First-principles data

A neutral Ni interstitial in Ni (periodic cell with 27 atoms) was studied in GGA-PBEsol, where its largest shift of a host atom equals 0.325 Å.
Within r²SCAN, In incorporated on the Ge sublattice (4-fold site) in Sn$_{3}$Ge$_{3}$N$_{8}$ (R$\bar{3}$m) (substituted fraction x = 1/6) (remark: doubtful) is found to have a theoretical widest gap near the Fermi level of 0.635 eV.
Within SevenNet-0+D3(BJ) (machine-learned potential), a neutral N interstitial in Al$_{6}$P$_{5}$N (P31m) (36-atom supercell, referenced to the pure elements) is found to have a defect formation energy of 0.30 eV.
Within GGA-PBEsol, rock-salt HfN(001) surface (Fm$\bar{3}$m) (6.8 Å thick) is found to have a density of states within about 0.2 eV of the Fermi level of 0.324 states/eV per atom.
The (001) facet of tin fluoride (SnF$_{2}$) (P4$_{1}$2$_{1}$2) (6.3 Å thick) was studied in DFT-LDA (remark: doubtful: it includes the strain energy of another functional's geometry), where its surface energy equals 0.44 J/m2.
As incorporated on the Si sublattice (next to 6 Ni and 4 Si) in Ni$_{4}$GeSi$_{3}$ (Pmm2) (doped with 8.33% arsenic) was studied in r²SCAN, where its lattice constant a equals 3.200 Å, its lattice constant b equals 6.363 Å, its lattice constant c equals 4.689 Å, its mean distance from the doped site to its 10 nearest neighbours equals 2.534 Å and its change in volume per atom equals 1.313 %.
The (110) surface of VFe (Pm-3m) (12.0 Å film) was studied in GGA-PBEsol, where its work function equals 4.55 eV.
Nb$_{2}$AsP(010) surface (Imm2) (3.4 Å thick) was studied in GGA-PBEsol (remark: doubtful: it includes the strain energy of another functional's geometry), where its surface energy equals 2.11 J/m2.
Within WC, fct FePt(110) surface (5.7 Å thick) (remark: doubtful: it includes the strain energy of another functional's geometry) is found to have a surface energy of 2.50 J/m2.
Ag (I4/mmm) was studied in revPBE, where its density of states within about 0.4 eV of the Fermi level equals 0.268 states/eV per atom.
the Ta-W compound TaW$_{3}$ (R$\bar{3}$m) was studied in GGA-PBE, where its elastic Debye temperature equals 338.4 K.
Within GGA-PBE, a neutral B interstitial in Be2Cr (P63/mmc) (36-atom cell) (remark: doubtful) is found to have a largest shift of a host atom of 0.593 Å.
Within GGA-PBE, the (010) facet of Ag-Cu-Sn compound AgCu$_{2}$Sn (P2$_{1}$/m) (8.9 Å thick) is found to have a mean distance to the nearest neighbour of 2.669 Å, a distance between the film's outermost nuclei of 7.056 Å and a shortest distance between two atoms of 2.588 Å.
iron cobalt nickel boride (Fe$_{6}$CoNiB$_{8}$) (Pm) was studied in MACE-MPA-0 (machine-learned potential), where its shear modulus (Hill average) equals 140.3 GPa, its Young's modulus (Hill average) equals 354.6 GPa, its highest zone-centre vibration of the computed cell equals 704.5 cm⁻¹ and its energy of mixing from Fe3NiB4 and Fe3CoB4 in the Pmn21 structure equals 0.500 meV/atom.
Bi substituting for S in 3R-Ta2CS2 (R-3m) (1 in 14) was studied in DFT-LDA (remark: doubtful: it includes the strain energy of another functional's geometry), where its substitution energy equals 2.11 eV.
Within HSEsol, a freestanding sheet of GeSb$_{2}$Se$_{2}$Te$_{2}$ (remark: doubtful) is found to have an electron affinity of 5.46 eV.